DFT results

Zn(C<sub>2</sub>H<sub>5</sub>)(acac) adsorbed on the Ru(0001) surface, acac: acetylacetonate by rev-vdW-DF2 (remark: this method missed its lab check) -> adsorbate binding energy (negative = attractive) -2.59 eV, E<sub>f</sub> (vs. Zn(s), CH<sub>4</sub>(g), H<sub>2</sub>O(g), H<sub>2</sub>(g)) 4.38 eV
the reaction SiHOH* → OH* + SiH* on Si-terminated tetragonal MoSi2(112) by harmonic transition-state theory on optB88-vdW//rev-vdW-DF2 (remark: the same calculation in rev-vdW-DF2 missed its lab check on barriers; the surface itself rearranges) -> log10 k<sub>b</sub> (s⁻¹ per site, unit coverages) at 300 °C 6.9
CF<sub>3</sub>⁻ + CHF channel of dissociative attachment to CF<sub>3</sub>CHF in the gas phase, parent molecule: 1,2,2,2-tetrafluoroethyl radical by r2SCAN-D4//ωB97X-D3(BJ) (remark: not checked against measurements) -> thermodynamic energy threshold E<sub>thr</sub> at 0 K 2.46 eV
CH<sub>3</sub>CHC(O)CHCHC* dissociation to CH<sub>2</sub>CHC(O)CHCHC* + H* at the (211) surface of rhodium by optB88-vdW//rev-vdW-DF2 (remark: not checked against measurements) -> reaction energy at infinite separation of the adsorbed species -0.38 eV
a-SiO<sub>2</sub> functionalized with OH at 4.1 groups/nm², Si atom (in C7H8OSi; bonded to O and C, and to 2 O of the surface) of the adsorbed product of the step O-H* + O-SiPh(OMe)2* → (O)2SiPh(OMe)* + MeOH (earlier: SiPh(OMe)3 binds at O-H and loses OMe as MeOH), adsorbed at an areal density of 0.69/nm² by HSE06 ΔSCF on r2SCAN+rVV10 geometries (remark: not checked against measurements; one small patch, and a learned potential made the glass; the surface is metastable, as it has a lower form; the product may have lower forms) -> core-level Si 2p3/2 binding-energy shift (relative to Si bonded to 3 O and C in gaseous SiPh(OMe)3) 0.97 eV
elementary step CCHCHCHC* + O* → CCHCHCC* + OH* on Ir(211) by rev-vdW-DF2 -> length of the breaking C-H bond in the transition state 2.67 Å, H-O bond length in the transition state (forming bond) 0.98 Å, magnitude of the imaginary vibrational wavenumber at the saddle point, slab kept rigid 96 cm⁻¹, Bader charge on the adsorbate in the transition state (net) -1.11 e, ΔE<sub>ZPE</sub>‡ for the forward reaction -0.04 eV
reduced-density amorphous InGaZnO<sub>4</sub> (ρ = 5.24 g cm⁻³), O atom (bonded to 1 In, 1 Ga and 1 Zn; 2.67 Å from the defect) at interstitial H (charge -1; as H on metal; nearest metals Zn at 1.6 Å, Zn at 1.7 Å, In at 3.3 Å, Zn at 3.4 Å and Zn at 3.4 Å) by r2SCAN (remark: such values missed their lab check; a learned potential made the glass; usually not the lowest form at this charge) -> oxygen-17 quadrupolar coupling C_Q 4.78 MHz, quadrupolar asymmetry 0.03
diamond cubic Si (space group Fd-3m), point defect Li<sub>i</sub>, q = +1, defect density 1×10²⁰ cm⁻³, without phonon-carrier scattering by PBEsol (partly with r2SCAN force constants) + T-matrix and Boltzmann transport (remark: the same calculation in r2SCAN missed its lab check on dopants that give free carriers) -> average defect scattering rate of 1 THz phonons from the force-constant difference alone 0.0095 ns⁻¹, average defect scattering rate of 1.5 THz phonons from the force-constant difference alone 0.055 ns⁻¹, average defect scattering rate of 2 THz phonons from the force-constant difference alone 0.22 ns⁻¹, average defect scattering rate of 3 THz phonons from the force-constant difference alone 5.0 ns⁻¹, average defect scattering rate of 4 THz phonons from the force-constant difference alone 30 ns⁻¹, average defect scattering rate of 6 THz phonons from the force-constant difference alone 63 ns⁻¹
Ag (space group Fm-3m), unsupported nanowire of diameter 0.56 nm with its axis along [111], made, 10-atom repeat unit, axial transport at 300 K by PBEsol on rescaled r2SCAN geometries (remark: not checked against measurements; partly reconstructed from the ideal cut) -> ballistic conductance for a Fermi level shift of -0.2 eV 3.00 G₀, ballistic conductance for a Fermi level shift of -0.1 eV 3.00 G₀, ballistic conductance for a Fermi level shift of +0.1 eV 3.00 G₀, ballistic conductance for a Fermi level shift of +0.2 eV 2.90 G₀
bare anatase TiO2(101), ordered monolayer of the thiol C12H26S (R-SH → RS* + H*, R = dodecyl, H* on a surface anion), 5.17 molecules per nm², 2 per cell by BEEF-vdW on rev-vdW-DF2 geometries (remark: this kind of calculation missed its lab check; such changes were mostly too negative; protons moved, so the layer isn't quite the equation's product) -> change in work function after coating, taken as the vacuum-level step with band bending neglected -1.25 eV
Ge on In's site with added H near the interface of amorphous Al2O3 on amorphous In3GaZn2O8, 2.3 Å into the amorphous In3GaZn2O8 from interface 1 by HSE06 (remark: one site in one model; not checked against measurements) -> binding energy of H relative to a free H atom (positive if bound), Fermi level at the VBM of amorphous In<sub>3</sub>GaZn<sub>2</sub>O<sub>8</sub> 5.75 eV, dissociation energy for release of a free H atom, E<sub>F</sub> at midgap of a-In<sub>3</sub>GaZn<sub>2</sub>O<sub>8</sub> 4.62 eV, E<sub>bind</sub> of H (isolated-atom reference, positive = stable against loss of the atom), E<sub>F</sub> at the amorphous In<sub>3</sub>GaZn<sub>2</sub>O<sub>8</sub> CBM 3.49 eV
HI* → H* + I* on the Si-terminated PtSi(011) surface (b < a < c setting) by rev-vdW-DF2 (remark: this method missed its lab check; the saddle is mainly another motion than the bond's breaking; the top lies below the separated reactants or products) -> activation energy from the adsorbed reactant -0.01 eV, apparent activation energy relative to the gas-phase reactant -0.29 eV
gaseous Ti(NHMe)4⁺, doublet, cation of: tetrakis(methylamido)titanium by ωB97X-D3(BJ) -> zero-point vibrational energy 5.865 eV
gaseous ZnCl2(PMe3), name: dichloro(trimethylphosphine)zinc by r2SCAN-D4//ωB97X-D3(BJ) (remark: not checked against measurements) -> vertical ionization potential 8.84 eV, adiabatic ionisation potential (AIP) for forming the cation as weakly bound fragments 8.39 eV, electron affinity E(optimized neutral) − E(optimized anion) 0.47 eV, vertical detachment energy of the anion 1.69 eV
H<sub>3</sub>PO<sub>4</sub>-assisted hydrolysis of the Si-O bond in SiF<sub>3</sub>-OB(OH)<sub>2</sub> (a borosilicate glass cluster model) in aqueous solution, 3 extra explicit H2O, [etchant] = 1 M, associative pathway by PBE0-D3(BJ)/SMD//B3LYP-D4 (remark: this method missed its lab check; the change with temperature is unreliable) -> lg(k/s⁻¹) per bond from Eyring theory at 80 °C and c(etchant) = 1 mol/L 5.2, lg(k/s⁻¹) per bond from Eyring theory at 160 °C and c(etchant) = 1 mol/L 4.6
Ir(111) under a methylated silica monolayer that faces it with 2 metal-bound oxygens and 2 hydroxyl groups per Si8O12 cell, a model of a low-k dielectric by r2SCAN+rVV10 (remark: not checked against measurements; an idealized interface) -> energy gained as the hydroxylated monolayer bonds to the metal and releases H2 (positive if favorable) 0.273 J/m²
wurtzite AlN with 25% B on the cation sublattice, the B atoms occupying only every other basal plane, fully relaxed Al<sub>36</sub>B<sub>12</sub>N<sub>48</sub> supercell, single-domain by r2SCAN+rVV10 (remark: not checked against measurements) -> second-order elastic constant C11 397 GPa, second-order elastic constant C12 136 GPa, second-order elastic constant C13 121 GPa, second-order elastic constant C33 431 GPa, second-order elastic constant C44 131 GPa
amorphous Al<sub>2</sub>O<sub>3</sub> with 7.2 OH per 100 Å² of surface, reaction Mo(CO)6 → Mo(CO)5* + CO at a full inhibitor layer of hexafluoroacetylacetone (enol) (bound by Hhfac + OH* → C5HO2F6* + H2O; 2.7 per nm²), 1.11 nm² surface unit cell, gas-phase pressure of 10 Pa by transition-state theory on HSE06-D3(BJ)//r2SCAN+rVV10 (remark: not checked against measurements; from a constrained structure, not a true saddle; one patch of a glass that a learned potential made; the final products' energy is unknown; the slab has a lower form; with estimated vibrations) -> log10(r<sub>net</sub> / s⁻¹) per site at 150 °C, competing reactions neglected -89.4, log10(r<sub>net</sub> / s⁻¹) per site at 250 °C, competing reactions neglected -72.4, log10(r<sub>net</sub> / s⁻¹) per site at 350 °C, competing reactions neglected -60.8
Y_Hf defect in a free-standing 1T-HfS<sub>2</sub> monolayer by r2SCAN+rVV10 + SOC (remark: a shallow level, mostly set by the cell's size; depends on the cell's size; such values missed their lab check) -> acceptor level (0/-) above E<sub>v</sub> 0.22 eV, acceptor level (0/-) below E<sub>c</sub> 1.35 eV, vacuum-aligned ε(0/-1) -6.42 eV
m-ZrO<sub>2</sub>, point defect Cl<sub>O</sub>, charge 0, spin 1/2, on the O site with 3 Zr at a mean 2.09 Å, about C1 symmetry, nucleus: Cl with 3 Zr at 2.44 to 2.60 Å and 3 O at 2.64 to 2.71 Å, part of the defect, 2.44 Å from the atom with the most spin by DD-PBE0 on HSE06 geometries (remark: the isotropic part lacks core polarization) -> ³⁵Cl isotropic hyperfine coupling constant -2.84 MHz, anisotropic HFCC b for ³⁵Cl (A∥ = a<sub>iso</sub> + 2b) -0.35 MHz
a-ZrO<sub>2</sub>/a-Al<sub>2</sub>O<sub>3</sub> stack, interface ID: 2 by TASK (remark: one small model of the interface; the same calculation in HSE06 missed its lab check) -> valence band maximum of amorphous ZrO<sub>2</sub> relative to that of amorphous Al<sub>2</sub>O<sub>3</sub> -0.50 eV, conduction band offset (CBO) of amorphous Al<sub>2</sub>O<sub>3</sub> relative to amorphous ZrO<sub>2</sub>, positive if the Al<sub>2</sub>O<sub>3</sub> CBM is higher 1.94 eV
an intermediate of the gas-phase reaction CoCp(CO)2 + Si(CH3)(OSiH3)3 → Co(CH3)(CO)2 + Si(OSiH3)3(cyclo[CHCHCHCHCH]), singlet, whose only reacting bonds are the old Co-C and the new Co-C; second reactant: a molecular model of a methyl; surface modeled: a low-k organosilicate by ωB97X-D3(BJ) -> Si–C distance (bond formed in the reaction) 2.86 Å, Si-C Mayer bond order (bond formed by the reaction) 0.14
second TS of hydrolytic Ge–O bond scission by H2O in aqueous Ge(OH)<sub>3</sub>-OGe(OH)<sub>3</sub> (a molecular model of GeO<sub>2</sub>), 3 further explicit waters, in pure water, associative path; at this point: H transfer by B3LYP-D4/C-PCM -> interatomic distance r(Ge-O) for the bond to the departing group 1.895 Å, absolute value of the imaginary frequency 424 cm⁻¹
the reaction MoF5(g) + 5 SiH(CH3)3(g) → Mo(s) + 5 SiF(CH3)3(g) + 5/2 H2(g) by RPBE//rev-vdW-DF2 (remark: this method missed its lab check, putting depositions too far uphill) -> ΔE<sub>rxn</sub> (electronic) -5.54 eV, Gibbs reaction energy at 200 °C, all gases at 1 bar each -6.16 eV, Gibbs reaction energy at 300 °C, all gases at 1 bar each -6.28 eV, Gibbs reaction energy at 400 °C, all gases at 1 bar each -6.40 eV